First-principles data

v2-sregTM gives a (100)-oriented surface of tetragonal CaCo2SiP (I4mm) (3.8 Å thick) a calculated E_g of 0.00 eV.
hybrid DFT (HSE06) predicts that orthorhombic Ta4RuRh3Ga2Al2 (Imm2) has a density of states within about 0.4 eV of the Fermi energy of 0.331 states/eV per atom and a ΔE_mix vs. P-6m2 Ta2Rh2GaAl and P-6m2 Ta2Ru2GaAl of -15.66 meV atom⁻¹.
DFT-PBEsol gives a W-on-Re substitution (site 2 of 3) in monoclinic Cs4Re6Se13 (C2/c) (sublattice concentration 1/12) a substitution energy of 0.12 eV.
MS-B86bl predicts that BaHo2PdO5 (P4/mbm) has a net magnetization of 0.89 Bohr magnetons per atom.
vdW-DF3-opt1 gives rhombohedral NaLi2MoO3F3 (R3) (remark: doubtful) a max. Γ phonon freq. (computed cell) of 899.8 cm⁻¹.
PET-OMAD-S (machine-learned potential) gives monoclinic Rb4CdZnSn2 (C2/m) a polycrystalline shear modulus in the Voigt-Reuss-Hill approximation of 7.55 GPa, a Hill Young's modulus E_H of 19.02 GPa and a Poisson's ratio (Voigt–Reuss–Hill average) of 0.260.
HSE12 gives a (11-20) film of Pt2NiAg (about 8 Å thick, with Zn for the outermost Ag) (remark: doubtful: the cells may be in different spin or electronic states, so their differences needn't come from the stated change) a work function φ of 4.38 eV.
HISS predicts that an ultrathin sheet of monoclinic Mo3S2Se3Te (Cm) (2L) (remark: doubtful) has a direction-averaged hole mass m_h (harmonic mean) of 1.496 mₑ.
hybrid DFT (HSE06) gives a (100)-oriented surface of monoclinic PdAuSn6Sb2 (C2) (11.6 Å thick) a calculated E_g of 0.00 eV.
PET-OMat-S (machine-learned potential) gives Sr4Ru2CoNiSi4 (I-42m) a mean atomic volume of 24.2 Å³/atom.
DFT (r2SCAN) predicts that a neutral Ca interstitial in trigonal CaH2O2 (P-3m1) (70-site supercell) (remark: doubtful: the moment doesn't fit the electron count, so bands are partly filled on this k-mesh) has a total spin magnetic moment of the cell of 0.924 Bohr magnetons and a maximum local spin moment of 0.104 Bohr magnetons.
SevenNet-l3i5 (machine-learned potential) gives an In-on-Ge substitution in hexagonal Hf5Ge3 (P6_3/mcm) (sublattice concentration 1/12) a substitution energy of 1.70 eV.
DFT (r2SCAN) predicts that tetragonal B3N2P (I-4m2) has an enthalpy of formation of -0.55 eV/atom.
DFT (r2SCAN) gives a Pd-on-Ru substitution (14-fold site) in orthorhombic Ru3AuAl4 (Pmmm) (sublattice concentration 1/12) a lattice parameter along the a axis of 3.084 angstrom, a unit cell dimension b of 4.210 angstrom, a unit-cell parameter c of 8.501 angstrom, an avg. dopant–NN distance (14 neighbors) of 2.815 angstrom and a per-atom volume change ΔV/V_0 of 0.427 %.
hybrid DFT (HSE06) predicts that a Nb-on-Sc substitution (7-fold site) in rhombohedral Sc4Ir3 (R-3m) (sublattice concentration 1/16) has a density of states within about 0.4 eV of the Fermi energy of 0.427 states/eV per atom.
DFT-PBEsol predicts that Mn substituting for V in K2H2VOF5 (C2/c) (1 in 4) has a lattice parameter along the a axis of 9.695 angstrom, a unit cell dimension b of 7.910 angstrom, a unit-cell parameter c of 7.825 angstrom, an avg. dopant–NN distance (6 neighbors) of 2.021 angstrom and a per-atom volume change ΔV/V_0 of 0.300 %.